Simulation summary

CsAuSe<sub>2</sub>S (C2/c)
functional: MS0
remark: doubtful
conduction-band effective mass: 1.07 m0

ordered AlP<sub>0.4</sub>Sb<sub>0.6</sub> (Imm2)
functional: SCAN+rVV10
remark: doubtful
conduction-band effective mass: 0.36 m0

AuInTe2 (Pccm)
functional: LDA
conduction-band effective mass: 0.37 m0

Ca<sub>3</sub>Sn<sub>2</sub>PbHg<sub>3</sub>O<sub>6</sub>Cl<sub>6</sub> (Cm)
functional: r2SCAN
conduction-band effective mass: 0.83 m0

C3NH5Br (P-1)
functional: HISS
conduction-band effective mass: 2.32 m0

CdPSe<sub>2</sub>S (C2/m)
functional: rVV10
conduction-band effective mass: 0.20 m0

NaCu<sub>3</sub>ZrSe<sub>2</sub>S<sub>2</sub> (Cmm2)
functional: mBJ
conduction-band effective mass: 1.32 m0

Zn<sub>2</sub>WO<sub>4</sub> (C2/c)
functional: SOGGA
conduction-band effective mass: 0.68 m0

ordered Cs<sub>0.5</sub>Li<sub>0.5</sub>I (Immm)
functional: MGGAC
conduction-band effective mass: 0.70 m0

BaCF (C2/m)
functional: r2SCAN
conduction-band effective mass: 0.89 m0

MgPb<sub>2</sub>SnSe<sub>4</sub> (C2/m)
functional: TM
conduction-band effective mass: 0.22 m0

AuRhGeSe4 (Imma)
functional: r2SCAN
remark: doubtful: the gap is so narrow that the bands may be inverted
conduction-band effective mass: 0.25 m0